First-principles data

Mo(110) (clean surface), surface Mo atom (bonded to 10 Mo, and to Co of the adsorbate; 0.1 Å above the adsorbate-free surface's top heavy atom) beside intact adsorbed CoCp2, 0.89 nm⁻² coverage / RPBE ΔSCF on r2SCAN+rVV10 geometries (remark: its lab check passed, but had no case like this; partly dissociated, with a bond stretched by over 18%) / core-level Mo 3d5/2 binding energy (from the Fermi level, calibrated to one measured line) 227.84 eV / core-level Mo 3d5/2 binding-energy shift (relative to the substrate's own line) -0.06 eV
rock-salt GaN co-doped with 12.5 at.% Mg and 4.17 at.% W (cation basis), stress-free, Ga₄₀Mg₆W₂N₄₈ SQS supercell, one configuration / r2SCAN+rVV10 / effective coordination number of N 5.8 / mean bond length of N 2.108 Å